With PW6B95-D3(BJ)//ωB97X-D3(BJ), we obtain for the gas-phase ligand exchange Ir(EtCp)(CO)2 + AlCl3 → IrCl(CO)2 + Al(EtCp)Cl2 (remark: not checked against measurements) a ΔH_r(T = 298 K) of 136.8 kJ mol⁻¹.
With r²SCAN-D4//ωB97X-D3(BJ), we obtain for the gas-phase ligand exchange Ti(CH3)Cl3 + SiCl4 → TiCl4 + SiCl3CH3 (remark: not checked against measurements) a ΔH_r(T = 298 K) of -94.5 kJ mol⁻¹.